DFT results

compound; space group; system; functional; remark; result
BaSrZn2Ge2; P-3m1; -; r2SCAN; doubtful; bulk resistivity at room temperature 85.6 uOhm cm
Hf3Sn; Pm-3n; -; SCAN+rVV10; -; ΔHf -0.31 eV atom⁻¹
KScSeTe; R3m; -; r2SCAN; -; effective mass of electrons 0.69 m_e
PtAg3; Pm-3m; +2% biaxial strain in (111), no Poisson relaxation; HSE06; without LO-TO splitting; highest optical phonon frequency at Γ 157 cm⁻¹
SrRu2GeP; I4mm; -; PBEsol; -; bulk resistivity at room temperature 20.0 uOhm cm
BaRuAs; P4/nmm; on the lattice of BaRuP; r²SCAN+D3(BJ); -; DOS within ~0.2 eV of EF 0.650 states/eV per atom
HfPt2Se5Te; Cm; -; r²SCAN+SOC; -; harmonic mean of the directional hole effective masses 0.589 m_e
AgRhPt2Al4; P4mm; -; r²SCAN+SOC; -; DOS within ~0.2 eV of EF 0.330 states/eV per atom
Hf2CrIn; P4/mmm; +2.4% uniaxial strain along [100], other dimensions held; r2SCAN; -; "DOS within ~0.2 eV of EF 0.621 states/eV per atom; mean magnitude of the group velocity on the Fermi surface 3.329 10⁵ m/s; E_strain 7.112 meV atom⁻¹; longitudinal stress in uniaxial tension (+) or compression (−) 4.745 GPa"
Sc3InAl2N6; P-3m1; -; WC; doubtful: it includes the strain energy of another functional's geometry; ΔHf -1.63 eV atom⁻¹
CaTl2SiSe4; I-42m; -; GLLB-SC; -; harmonic mean of the directional hole effective masses 0.734 m_e
Pt2Cd3; P-3m1; -; HSE03; -; calculated E_gap 0.00 eV
ScZn3InO6; R3m; at 8 GPa; r2SCAN; -; "unit cell dimension a 3.311 Å; unit-cell edge length c 41.09 Å; density 5.770 g/cm3; nearest-neighbor distance averaged over all atoms 1.959 Å; distance from oxygen to the closest atom in its first coordination shell 1.910 Å; maximum distance from O to its first-shell neighbors 2.169 Å"
HP3-SiS2; -; -1.6% equibiaxial strain in (110); PBEsol; -; "lowest zone-center optical phonon frequency (negative if imaginary) 114.8 cm⁻¹; average κL at room temperature 10.51 W/m-K; in-plane (⊥ c) lattice thermal conductivity at room temperature 9.634 W/m-K; c-axis phonon thermal conductivity κph at room temperature 12.27 W/m-K; lattice thermal conductivity (κxx + κyy + κzz)/3 at room temperature with one isotope per element 10.68 W/m-K"
Pb4S6SeTe; R3m; -; PET-OMat-S (machine-learned potential); without LO-TO splitting; highest optical phonon frequency at Γ 325 cm⁻¹
EuAg2Zn2; I4/mmm; -; PBEsol+U; -; "DOS within ~0.2 eV of EF 0.495 states/eV per atom; spin polarization near the Fermi level 6.06 %; largest local magnetic moment (spin contribution) 6.745 Bohr magnetons"
TiOsTl2; F-43m; -; PBEsol; -; calculated E_gap 0.00 eV
ordered Hf1.25Zr0.75O; Cm; -; LDA; -; DOS within ~0.4 eV of EF 0.444 states/eV per atom
CuAgZnTiS4; I-4; -; r2SCAN; -; effective mass of electrons 1.36 m_e
ZrGaAl2; I4/mmm; P = 20 GPa; r2SCAN; -; mean atomic volume 15.2 Å3/atom
KZn2BO3Cl2; R32; -; r2SCAN; without LO-TO splitting; highest optical phonon frequency at Γ 1269 cm⁻¹
Po3SeS5; P1; -; PET-MAD-S 1.6+D3(BJ) (machine-learned potential); -; compression modulus 27 GPa
Mo2Al3; P4/m; -; PBEsol; -; compression modulus 163 GPa
Mo3Cu; Cmmm; -; MACE-MPA-0 (machine-learned potential); -; ΔHf 0.15 eV atom⁻¹